| Compound | System | Method | Remark | E$_{B}$(Cl 2p3/2) (adsorbate-free surface E$_{vac}$ = 0, calibrated to one experimental line) [eV] |
|---|---|---|---|---|
| a-HfO$_{2}$ functionalized with OH at 6.7 groups/nm² | Cl atom (bonded to Si, and to Hf of the surface) of intact adsorbed Si2Cl6, coverage 0.84 per nm² | PBEsol ΔSCF on r²SCAN+rVV10 geometries | its lab check passed, but had no case like this; one small patch, and a learned potential made the glass; at best metastable, as a reacted form is lower | 202.87 |